Simulation summary

optB88-vdW gives a neutral Zn antisite on the Ti site (ZnTi) (site 1 of 4) in Ti8ZnSb2 (P-1) (33-site supercell) a near-Fermi-level density of states (DOS, window half-width ≈ 0.4 eV) of 1.126 states/eV per atom. HSE06 predicts that a neutral vacant Mg site (VMg) in Mg3PtPd2Zn3 (P-62m) (27-site supercell) has a near-Fermi-level density of states (DOS, window half-width ≈ 0.4 eV) of 0.289 states/eV per atom. PBEsol gives Cu incorporated on the Pd sublattice (CuPd) in MgHfPd2 (P6_3/mmc) (on 1 of 16 sublattice sites) a near-Fermi-level density of states (DOS, window half-width ≈ 0.4 eV) of 0.592 states/eV per atom. AM05+SOC gives Bi substituting for As (site 1 of 2) in Sc4As3Te (P63/mmc) (16.7% Bi) a near-Fermi-level density of states (DOS, window half-width ≈ 0.4 eV) of 0.386 states/eV per atom. MS-B86bl gives In incorporated on the Si sublattice (InSi) (next to 1 Si and 3 Sn) in ordered Si0.5Ge0.25Sn0.25 (R-3m) (on 1 of 16 sublattice sites) a near-Fermi-level density of states (DOS, window half-width ≈ 0.4 eV) of 0.085 states/eV per atom. PBEsol predicts that Li incorporated on the Cu sublattice (LiCu) in CuAuSn (I4/mmm) (on 1 of 10 sublattice sites) has a near-Fermi-level density of states (DOS, window half-width ≈ 0.4 eV) of 0.299 states/eV per atom. r2SCAN predicts that KAu3Sn3 (Pmmn) has a near-Fermi-level density of states (DOS, window half-width ≈ 0.4 eV) of 0.322 states/eV per atom. HSE06 predicts that Sc2Ru3Sn (P-3m1) has a near-Fermi-level density of states (DOS, window half-width ≈ 0.4 eV) of 0.456 states/eV per atom. optB88-vdW gives ZrPdAl5 (P4/mmm) a near-Fermi-level density of states (DOS, window half-width ≈ 0.4 eV) of 0.390 states/eV per atom. LDA gives O incorporated on the C sublattice (OC) in Zr3AlC2 MAX phase (6.25% O doping) a near-Fermi-level density of states (DOS, window half-width ≈ 0.4 eV) of 0.312 states/eV per atom. r2SCAN predicts that a neutral vacant Pt site (VPt) (site 5 of 5) in Pt7Cu5 (Pmm2) (36-site supercell) has a near-Fermi-level density of states (DOS, window half-width ≈ 0.4 eV) of 0.706 states/eV per atom. HSE06 gives Ta substituting for Ti in TiNi4Cu3 (Fmmm) (1 in 4) a near-Fermi-level density of states (DOS, window half-width ≈ 0.4 eV) of 0.375 states/eV per atom.